DFT results

Rb2InSbTe4 (P2/m) | PET-MAD-S 1.6 (machine-learned potential) | lowest zone-center optical phonon frequency (negative if imaginary) 35.87 cm⁻¹